Simulation summary

1. Ag2ScLi2 [C2/m, monoclinic]: PBEsol DOS within ~0.2 eV of EF 0.448 states/eV per atom
2. ordered Si0.5Ge0.5 [P-1, triclinic], Co dopant on a Si site (next to 1 Ge and 3 Si), site fraction 1/16: PBEsol (remark: doubtful) net spin magnetisation per cell 0.221 μB, maximum local spin moment 0.076 μB
3. Mg2Pb [Fm-3m], (110) surface, 19.6 Å film: PBE conduction band minimum below the vacuum level 3.64 eV
4. ordered Zr0.5Ti0.5Ni4As2 [Cmmm, orthorhombic]: LAK calculated band gap 0.00 eV